First-principles data

We ran r2SCAN on the (0001) surface of Y4InN3 (P63/mmc) (remark: on the Y side of (0001), nearest to Y) and found that its r2SCAN activation energy for H2 dissociation from the gas phase is 0.154 eV and its transition-state energy E_TS for dissociative adsorption of H2 (r²SCAN) is 0.15 eV. When the (11-20) surface of AsCuGeSe (R3m) is calculated with r2SCAN (remark: on (11−20), next to As and Ge), the r2SCAN activation energy for H2 dissociation from the gas phase is 0.626 eV, the transition-state energy E_TS for dissociative adsorption of H2 (r²SCAN) is 0.63 eV and the final-state energy for H2 dissociation onto adjacent sites (r2SCAN) is -0.70 eV. When the (100) surface of Ag2HgSe2SiTe2 (C2) is calculated with r2SCAN (remark: on (100), next to Ag and Se), the r2SCAN activation energy for H2 dissociation from the gas phase is 1.637 eV, the final-state energy for H2 dissociation onto adjacent sites (r2SCAN) is 1.52 eV and the transition-state energy E_TS for dissociative adsorption of H2 (r²SCAN) is 1.64 eV. When the (100) surface of TmAgTe2 (P-421m) is calculated with r2SCAN (remark: on (100), next to Ag, Te and Tm), the r2SCAN activation energy for H2 dissociation from the gas phase is 1.107 eV, the dissociation barrier of adsorbed H2 (r2SCAN) is 1.31 eV, the transition-state energy E_TS for dissociative adsorption of H2 (r²SCAN) is 1.11 eV and the final-state energy for H2 dissociation onto adjacent sites (r2SCAN) is 1.09 eV. We ran the study of a molecule's splitting in DFT (r2SCAN, on a path from the gas that only a learned potential relaxed) on the (023) surface of BN2Zr4 (Cmcm) (remark: on (023)) and found that its r2SCAN activation energy for H2 dissociation from the gas phase is 0 eV. When the (0001) surface of BaGeZn (P6_3/mmc) is calculated with r2SCAN (remark: on (0001), with the saddle 0.07 eV below the gas), the r2SCAN activation energy for H2 dissociation from the gas phase is 0 eV. We ran r2SCAN on the (010) surface of Cd3SSe2 (Cc) (remark: on (010), nearest to Cd and S) and found that its r2SCAN activation energy for H2 dissociation from the gas phase is 1.1 eV, its dissociation barrier of adsorbed H2 (r2SCAN) is 1.16 eV, its transition-state energy E_TS for dissociative adsorption of H2 (r²SCAN) is 1.10 eV and its final-state energy for H2 dissociation onto adjacent sites (r2SCAN) is 0.74 eV. We ran the study of a molecule's splitting in DFT (r2SCAN, on a path from the gas that only a learned potential relaxed) on the (10-14) surface of Nb3O (R-3c) (remark: on (10−14)) and found that its r2SCAN activation energy for H2 dissociation from the gas phase is 0 eV. When the (110) surface of tetragonal tungsten disilicide (I4/mmm) is calculated with r2SCAN (remark: on (110), with the saddle 0.66 eV below the gas), the r2SCAN activation energy for H2 dissociation from the gas phase is 0 eV. We ran r2SCAN on the (110) surface of Ba8IrO2 (C2/m) (remark: on (110), next to Ba) and found that its r2SCAN activation energy for H2 dissociation from the gas phase is 0.093 eV, its final-state energy for H2 dissociation onto adjacent sites (r2SCAN) is -1.26 eV and its transition-state energy E_TS for dissociative adsorption of H2 (r²SCAN) is 0.09 eV. When the (10-11) surface of CaSiZn (P-6m2) is calculated with r2SCAN (remark: on the Zn side of (10−11), next to Ca), the r2SCAN activation energy for H2 dissociation from the gas phase is 0.024 eV, the dissociation barrier of adsorbed H2 (r2SCAN) is 0.12 eV and the transition-state energy E_TS for dissociative adsorption of H2 (r²SCAN) is 0.02 eV. We ran r2SCAN on the (102) surface of Hg3MgS4 (I-42m) (remark: on (102), next to Hg and S) and found that its r2SCAN activation energy for H2 dissociation from the gas phase is 1.025 eV, its dissociation barrier of adsorbed H2 (r2SCAN) is 1.16 eV, its transition-state energy E_TS for dissociative adsorption of H2 (r²SCAN) is 1.03 eV and its final-state energy for H2 dissociation onto adjacent sites (r2SCAN) is 0.40 eV.